β-quartz SiO₂ / Vashishta (force field) / total energy with respect to the P3221 structure 14.11 meV per atom